DFT results

* TaMoPt₂ in I4/mmm: r²SCAN volume 15.6 Å³ per atom
* Ti₂IrAu in P4/mmm: r²SCAN volume 15.9 Å³ per atom